{"formula": "a-InGaO (In:Ga = 3:1)", "case": "O atom (bonded to 3 In; 3.74 Å from the defect) at interstitial H (charge +1; as a hydroxyl; nearest metals Ga at 2.5 Å, In at 2.6 Å, In at 2.9 Å, In at 3.0 Å and In at 3.1 Å)", "xc": "r2SCAN meta-GGA", "remark": "not checked against measurements; a learned potential made the glass; without the cell's charged background, about 0.2 eV higher per unit of positive charge; with the core hole its sign may differ", "initial-state ΔBE(O 1s) vs. the O mean in the defect-free film [eV]": -0.10, "O 1s BE shift (initial state only, same atom, defective minus pristine) [eV]": 0.02}